Simulation summary

Crystal; Symmetry; Method; Result
Mg2NbN3; C2/c; strained cells' levels (r²SCAN, without spin-orbit coupling); hole deformation potential 2.4 eV
La3GaO6; Cmc21; DFT (r2SCAN); r2SCAN phonon thermal conductivity κph in the direction of best heat conduction at 300 K 4.19 W m-1 K-1
Mg2Mn6CN; P4/mmm; DFT (r2SCAN); "shear modulus G 78 GPa; Young modulus 187 GPa"
V3BO6; Pnma; DFT (r2SCAN); B0 211 GPa
HfV2Ga4; I4/mmm; DFT (r2SCAN); average volume per atom 15.3 A^3/atom
TiCuGa2; P4/mmm; anisotropic Eliashberg theory in r²SCAN; anisotropic Eliashberg Tc with the r2SCAN functional (incl. SOC correction, if any) 0.0 K
Ba3Ta2O8; I41/a; DFT (r2SCAN); "crystallographic density Dx 7.23 g/cc; energy relative to the most stable decomposition products 121 meV/atom; E_coh 6.60 eV/atom"
Ag2SiP2; I-42d; DFT (r2SCAN); average volume per atom 18.8 A^3/atom